With HSE06 ΔSCF on r²SCAN+rVV10 geometries, we obtain for a surface Zr atom (bonded to 3 F and 4 O; 2.7 Å below the surface's top heavy atom; one of 3 alike) of fluorinated (-111) surface of monoclinic ZrO2 with 18.0 F atoms per nm² (remark: its lab check passed, but had no case like this; the surface is metastable, as it has a lower form; less sure for a transition metal in a compound) a core-level Zr 3d5/2 binding-energy shift (relative to the substrate's own line) of 0.78 eV.